Zr3Ir2RhGa3 [P-62m], (10-10) surface, 18.6 Å film | HISS | calculated band-gap energy: 0.0 eV
Hf3CoNi2Al3 [P-62m, hexagonal] | r2SCAN | density of states within about 0.4 eV of the Fermi energy: 0.583 states/eV per atom
Pt7Pd2 [P-31m, trigonal], (0001) facet, 6.8 Å film | HSE06 | density of states within about 0.2 eV of the Fermi energy: 1.031 states/eV per atom
TiIr3 [P63/mmc, hexagonal], (0001) facet, 8.8 Å film | HSE06 (remark: doubtful: it includes the strain energy of another functional's geometry) | surface formation energy: 2.7 J/m2
Y5NiPb3 [P63/mcm, hexagonal], Au_{Ni} center, 1 in 4 | TASK | density of states within about 0.4 eV of the Fermi energy: 0.581 states/eV per atom
VGaO2 [R-3m, rhombohedral] | PBEsol | lowest Γ-point phonon frequency excluding acoustic modes (imaginary reported as negative): 85.01 cm^-1
Hf3Pd2Al3 [P-62m, hexagonal] | HSE12s | calculated band-gap energy: 0.0 eV
Al2CS [I-42d], (110) surface, 5.3 Å film | r2SCAN+D3(BJ) | ionization energy: 5.3 eV